DFT results

## Al₆NP₄As in Pm
MGGAC results
calculated widest band gap in the vicinity of the Fermi level: 1.062 eV
calculated occupied-unoccupied gap: 1.062 eV

## ZnAl₂O₄ spinel in Fd3̄m, H-for-O substitution, 1/16 substitution
HSE06 hybrid DFT results
calculated widest band gap in the vicinity of the Fermi level: 5.967 eV
calculated occupied-unoccupied gap: 0.000 eV

## BaBr₂F₈ in I4̄, S-for-F substitution (site 2 of 4), 1/32 substitution
HSE06 hybrid DFT results
remark: doubtful
calculated widest band gap in the vicinity of the Fermi level: 2.530 eV

## Ta₂NbSbO₁₀ in Cm, neutral O interstitial, 28-site supercell
HSE06@PBE results
calculated widest band gap in the vicinity of the Fermi level: 4.270 eV
calculated occupied-unoccupied gap: 4.270 eV